Calculations on tetragonal Ag$_2$BaSn$_2$ (I4/mmm) with optB88-vdW yield a density of states within about 0.2 eV of the Fermi level of 0.384 states/eV per atom.
Calculations on Sr3ZnIn2 (P4/mmm) with rev-vdW-DF2 (remark: doubtful: it includes the strain energy of another functional's geometry) yield an energy of formation of -0.39 eV per atom.
With r²SCAN, we obtain for hexagonal Cu$_2$Hf (P6/mmm) (ε$_{biax}$ = +0.75% in the (0001) plane) (remark: doubtful) an energy relative to the unstrained cell of 1.457 meV/atom.
Calculations on tetragonal Ag$_4$SbSn (P4mm) with OFR2 yield an energy of formation of 0.04 eV per atom.